anatase-type SnO2 (space group I41/amd) was studied in rSCAN (remark: doubtful: it includes the strain energy of another functional's geometry), where its energy relative to the rutile structure equals 87.14 meV/atom.
fluorite SiO2 was studied in LDA, where its energy relative to the rutile structure equals 1098 meV/atom.